Q: What does r2SCAN give for SrGe2Br5Cl in Cm, No. 8?
A: The average Ge-site bond length (7 nearest neighbors) is 2.997 angstrom.